Calculated properties

We ran DFT-r2SCAN on a neutral missing Al atom (v_Al) in ordered YSc₀.₅Al₀.₅N₂ [#160] (32-atom cell, chemical potentials of the pure elements) and found that its defect formation energy is 7.70 eV.
When PtPdGeSi [#6] is calculated with DFT-PBE (remark: doubtful: it includes the strain energy of another functional's geometry), the energy of formation is -0.53 eV/atom.